We ran r²SCAN+rVV10 on pseudomorphic Ta on bare c-TaN(100) (remark: this method missed its lab check on wetting; depends on the slab's thickness, as the crystal is unstable; includes a change of the substrate itself; a soft, vacancy-free slab, unlike the real crystal) and found that its energy per atom to add monolayer 2 from the unstrained bulk metal is -0.19 eV.